Simulation summary

compound, symmetry, system, method, substitution energy [eV]
MgZn5O6, P3m1, "Cl substituting for O (site 2 of 6), 1 in 18", SevenNet-0 (machine-learned potential), 1.98